## Ca2AsBr (space group R-3m)
HSE06+D3 results
formation energy: -1.8 eV/atom

## trisodium niobate (Na<sub>3</sub>NbO<sub>4</sub>) (space group C2/m, no. 12)
r2SCAN results
density: 3.99 g/cm³
energy above competing phases: 75 meV/atom
cohesive energy: 4.99 eV/atom
measured: Na3NbO4 (cubic): density = 3.83 g/cm³